Computed values

PBE+D3(BJ) gives trigonal MgI2O6 in P3, trigonal a lattice parameter a of 5.587 angstrom, a lattice parameter c of 4.706 angstrom, a ρ of 4.883 g/cm³, a ⟨dNN⟩ of 1.868 angstrom, a shortest O–neighbor distance in the first coordination shell of 1.837 angstrom and a distance from oxygen to the furthest atom in its first coordination sphere of 2.083 angstrom.
r2SCAN predicts that antiperovskite Y3InC (biaxially strained by +2.4% in the (110) plane) (remark: without LO-TO splitting) has a highest phonon wavenumber at q = 0 (without LO–TO splitting) of 347 1/cm.